Formula & Symmetry & Case & Functional & Distance between B and its nearest neighbor Mo in the 0 charge state [Å] & B dopant offset from the lattice site at q = 0 [Å] \\
\hline
2H-MoS2 & P63/mmc & B on S's site & DD-RSH-CAM & 2.08 & 0.62 \\